At the MS2 level, anatase hafnium oxide (space group I41/amd) shows a heat of formation of -3.5 eV/atom. Experiment gives HfO2 (phase not stated) a formation enthalpy of -3.845 eV/atom (298 K).
At the PET-OMat-S (machine-learned potential) level, ordered In0.5Ga0.5P0.75Sb0.25 (space group Amm2) shows a heat of formation of -0.2 eV/atom.
At the SevenNet-l3i5 (machine-learned potential) level, yttrium gallium nitride (YGaN2) (space group P3m1) shows a heat of formation of -0.8 eV/atom.
At the MACE-MPA-0+D3(BJ) (machine-learned potential) level, ordered ZnIn0.5Al1.5O4 (space group Cm) shows a heat of formation of -2.5 eV/atom.
At the r2SCAN meta-GGA level, Ca4CsAsO3 (space group P-6m2) shows a heat of formation of -2.1 eV/atom.
At the PBE+U level, VCo3PO8 (space group C2/m) shows a heat of formation of -2.0 eV/atom.
At the PBE+U level, CoSrSi2O6 (space group C2/c) shows a heat of formation of -2.9 eV/atom.
According to PET-OMat-S (machine-learned potential), InB3N4 (space group P-6m2) (remark: doubtful: it includes the strain energy of another functional's geometry) has a heat of formation of 0.8 eV/atom.
At the DFT (PBE) level, CoTi2 intermetallic (space group P-3m1) shows a heat of formation of 0.0 eV/atom.
At the PBE+D3 level, InGaSSe (space group R3m) (remark: doubtful: it includes the strain energy of another functional's geometry) shows a heat of formation of -0.6 eV/atom.
At the MACE-MPA-0 (machine-learned potential) level, BiNbO4 (space group P-4m2) shows a heat of formation of -2.0 eV/atom.
According to PET-MAD-S 1.6 (machine-learned potential), AgSrN (space group P42/mmc) has a heat of formation of -0.3 eV/atom.
According to PBE+D3(BJ), MoTaSe3Te (space group P3m1) has a heat of formation of -0.6 eV/atom.
According to PBE+U, zinc vanadium oxide (ZnV3O7) (space group R-3) has a heat of formation of -2.3 eV/atom.
According to MACE-MPA-0 (machine-learned potential), hafnium nickel germanide (HfNiGe) (space group F-43m) has a heat of formation of -0.7 eV/atom.
According to DFT-LDA, ReWS2Te2 (space group P-6m2) has a heat of formation of -0.2 eV/atom.
According to DFT (PBEsol), lead zinc sulfide (PbZn5S6) (space group P3m1) has a heat of formation of -0.7 eV/atom.
According to DFT (PBEsol), RhPt2 intermetallic (space group P-3m1) has a heat of formation of 0.0 eV/atom.
According to PET-MAD-S 1.6+D3(BJ) (machine-learned potential), magnesium fluoride (MgF2) (space group Imma) (initial structure: Imma) has a heat of formation of -3.7 eV/atom. In experiments on MgF2 (P42/mnm), the formation enthalpy is -1124.2 kJ/mol (298 K).
According to DFT (PBEsol), ordered Ge0.875Sn0.125 (space group P3m1) has a heat of formation of 0.0 eV/atom.
According to PET-MAD-S 1.6+D3(BJ) (machine-learned potential), AuAlF4 (space group Cmmm) has a heat of formation of -2.6 eV/atom.
At the r2SCAN meta-GGA level, indium gallium oxide (InGaO3) (space group R32) (remark: doubtful: it includes the strain energy of another functional's geometry) shows a heat of formation of -1.9 eV/atom.
According to r2SCAN meta-GGA, ordered Sn0.5Ge0.5Te (space group P4/mmm) has a heat of formation of -0.1 eV/atom.
According to r2SCAN meta-GGA, MoWP3N (space group Cm) has a heat of formation of -0.3 eV/atom.
According to DFT (PBE), tungsten molybdenum oxide (W2MoO9) (space group P4/mmm) has a heat of formation of -2.1 eV/atom.
At the DFT (PBEsol) level, EuPtAlZn2 (space group Imm2) shows a heat of formation of -0.6 eV/atom.
At the DFT-LDA level, NaCl (space group P63/mmc) shows a heat of formation of -2.0 eV/atom. As measured, NaCl (phase not stated) has a formation enthalpy of -411 kJ/mol (standard enthalpy).
According to DFT (PBEsol), Au6BSi2 (space group P-62m) (remark: doubtful: it includes the strain energy of another functional's geometry) has a heat of formation of 0.3 eV/atom.
At the PBE+U level, potassium bismuth manganese oxide (K2Bi2Mn2O7) (space group P-3m1) shows a heat of formation of -1.7 eV/atom.
At the DFT (PBEsol) level, silver copper chloride (Ag3Cu2Cl5) (space group C2/m) shows a heat of formation of -0.4 eV/atom.
According to DFT (PBEsol), Hg2Sr2CTe (space group P-6) (remark: doubtful: it includes the strain energy of another functional's geometry) has a heat of formation of -0.1 eV/atom.
According to DFT-LDA, ordered CsGeCl1.5Br1.5 (space group Cm) has a heat of formation of -1.5 eV/atom.